First-principles data

optB88-vdW on rev-vdW-DF2 geometries gives an ordered monolayer of the amine C6H7N (R-NH2 → RNH2*, R = phenyl) on bare Co(0001) surface (3.17 molecules per nm², 1 per cell) (remark: not checked against measurements; uncertain by about 0.2 μB) a change in the ferromagnetic slab's spin moment on coating of -0.2 μB per molecule.